Crystal & Theory & Remark & Intra-adsorbate Al–I bond length [Å] \\
\hline
Al(MeCp)I adsorbed on Al/Sc-terminated Al3Sc(111) & rev-vdW-DF2 & an adsorbate has partly split & 3.09 \\
Al(CH$_3$CH(CH$_2$)CH$_3$)2I surface species on the Al-terminated (110) facet of Al$_3$Ti & rev-vdW-DF2 & some starts fell apart, so it may be short-lived & 3.00 \\
Al(CH$_2$CHCH$_2$)I/RhAl(110) with mixed Al/Rh termination & rev-vdW-DF2 & - & 2.68 \\